DFT results

Compound & Symmetry & Functional & Result \\
\hline
GaAlBN$_3$ & P3m1, no. 156 & HSEsol & calculated band gap E$_g$ 4.07 eV \\
VMo$_2$S$_3$Se$_3$ & P3m1, no. 156 & PBE+D3(BJ) & magnetic moment 0.08 μB/atom \\